Simulation summary

Crystal, Space group, Method, Incompressibility [GPa]
Ba₂Zn₂Sb₂O, #194, PBEsol, 51
MoRu₅Si₄, #123, PBEsol, 284
YTi2TaO8, I-4m2, PBEsol, 196
Zr2VC3, Immm, PBEsol, 253
Sr2TiPbO6, Fm-3m, MACE-MPA-0 (machine-learned potential), 139
Y₄SbS₃, #139, PET-MAD-S 1.6 (machine-learned potential), 82
CaMn2NP, Cmcm, PBEsol, 173
Ti8Fe2ZnCd, I4/mmm, PBEsol, 135
InGa₃Sb₄, #121, PET-OMAD-S+D3(BJ) (machine-learned potential), 50
Mg₂Cd₃Se₂Te₃, #44, PBEsol, 43
HfZrMoN3, P63mc, PBEsol, 293
Ba₄FeCoO₆, #12, HISS, 96